{"formula": "hexagonal MoS₂(0001)/rhombohedral B₆O(0001) junction", "xc": "r2SCAN+rVV10 with HSE06 band edges", "barrier height for holes going from MoS₂ to B₆O [eV]": 2.14, "barrier height for electrons going from B₆O to MoS₂ [eV]": 0.787}
{"formula": "SnSe(010) [Cmcm]/6H SiC(10-10) junction", "xc": "r2SCAN+rVV10 with HSE06 band edges", "barrier height for holes going from SnSe to SiC [eV]": 0.819, "barrier height for electrons going from SiC to SnSe [eV]": -1.61}
{"formula": "rhombohedral MgCN₂(01-12) with an orthorhombic Cu₃Ge(001) overlayer", "xc": "r2SCAN+rVV10", "remark": "this method failed a lab check: work of separation", "work of interfacial separation [J/m^2]": 0.659}
{"formula": "NiCuAl₃", "sg": "P-3m1, trigonal", "xc": "r2SCAN", "volume [Å^3/atom]": 14.0}
{"formula": "Hf₂WC₃", "sg": "P6₃/mmc, hexagonal", "xc": "r2SCAN", "modulus of rigidity [GPa]": 216, "tensile modulus [GPa]": 520}
{"formula": "cubic BeSe(110) with a trigonal La₂O₃(01-11) overlayer", "xc": "r2SCAN+rVV10", "work of interfacial separation [J/m^2]": 0.811, "shortest nearest-neighbour distance across the interface [Å]": 1.48, "interfacial dipole shift [eV]": -1.40}
{"formula": "rhombohedral RbHoSe₂(10-14)/rhombohedral RbTbSe₂(10-14) junction", "xc": "r2SCAN+rVV10 with HSE06 band edges", "remark": "4f levels left out", "barrier height for holes going from RbHoSe₂ to RbTbSe₂ [eV]": 0.0291, "barrier height for electrons going from RbTbSe₂ to RbHoSe₂ [eV]": 0.0547}
{"formula": "Ta₅Ni₄P₄", "sg": "I4/m, tetragonal", "xc": "r2SCAN", "bulk modulus K [GPa]": 242}
{"formula": "TiNbNH", "sg": "P3m1", "xc": "r2SCAN", "mass of Mg taken up in step 1 relative to initial sample mass [%]": 0.9}
{"formula": "KY₄CoNi₂C₉", "sg": "Pmn2₁, orthorhombic", "xc": "PBEsol", "volume [Å^3/atom]": 14.0}
{"formula": "Er₂MgIr₃", "sg": "P4/mmm, tetragonal", "xc": "r2SCAN", "remark": "4f moments left out", "magnetic moment per atom [μB per atom]": 0.00}
{"formula": "I4/mcm Mo2B(001) on Fm-3m CaS(100)", "xc": "r2SCAN+rVV10 with HSE06 band edges", "remark": "this method failed a lab check: a barrier's change between two metals on one substrate", "n-type barrier height [eV]": 0.263, "p-type barrier height [eV]": 3.13}